Task: estimate the r2SCAN + SOC result for C5H5BBrF4N (space group #15).
Answer: valence spin splitting 0.00 meV, valence spin splitting coefficient α 0.00 eV Å, conduction spin splitting 0.00 meV and conduction spin splitting coefficient α 0.00 eV Å

Task: estimate the r2SCAN + SOC result for C34H38N4O2 (space group #2).
Answer: valence spin splitting 0.00 meV, valence spin splitting coefficient α 0.00 eV Å, conduction spin splitting 0.00 meV and conduction spin splitting coefficient α 0.00 eV Å

Q: What does r2SCAN + SOC give for anhydrous calcium sulfate (space group #31)?
A: The valence spin splitting is 0.00 meV and the conduction spin splitting is 0.00 meV.

Q: What does r2SCAN + SOC give for AgNbS4 (space group #1)?
A: The valence spin splitting is 10 meV and the conduction spin splitting is 23 meV.

Q: What does r2SCAN + SOC give for Cl7K2Mg2Rb (space group #139)?
A: The valence spin splitting is 0.00 meV, the valence spin splitting coefficient α is 0.00 eV Å, the conduction spin splitting is 0.00 meV and the conduction spin splitting coefficient α is 0.00 eV Å.

Q: What does r2SCAN + SOC give for HgB4O6F2 (space group P-1)?
A: The valence spin splitting is 0.00 meV, the valence spin splitting coefficient α is 0.00 eV Å, the conduction spin splitting is 0.00 meV and the conduction spin splitting coefficient α is 0.00 eV Å.

Task: estimate the r2SCAN + SOC result for BaBrO2Tl (space group #63).
Answer: valence spin splitting 0.00 meV, valence spin splitting coefficient α 0.00 eV Å, conduction spin splitting 0.00 meV and conduction spin splitting coefficient α 0.00 eV Å

Task: estimate the r2SCAN + SOC result for O18P4V2Zn3 (space group #42).
Answer: valence spin splitting 0.00 meV and conduction spin splitting 0.00 meV

Task: estimate the r2SCAN + SOC result for C5H3ClN2O2 (space group #14).
Answer: valence spin splitting 0.00 meV, valence spin splitting coefficient α 0.00 eV Å, conduction spin splitting 0.00 meV and conduction spin splitting coefficient α 0.00 eV Å

Q: What does r2SCAN + SOC give for B2Ba2O6Sr (space group #12)?
A: The valence spin splitting is 0.00 meV, the valence spin splitting coefficient α is 0.00 eV Å, the conduction spin splitting is 0.00 meV and the conduction spin splitting coefficient α is 0.00 eV Å.

Q: What does r2SCAN + SOC give for K3TcO2(CN)4 (space group P-1)?
A: The valence spin splitting is 0.00 meV, the valence spin splitting coefficient α is 0.00 eV Å, the conduction spin splitting is 0.00 meV and the conduction spin splitting coefficient α is 0.00 eV Å.

Q: What does r2SCAN + SOC give for strontium tetrafluoroberyllate (space group #14)?
A: The valence spin splitting is 0.00 meV, the valence spin splitting coefficient α is 0.00 eV Å, the conduction spin splitting is 0.00 meV and the conduction spin splitting coefficient α is 0.00 eV Å.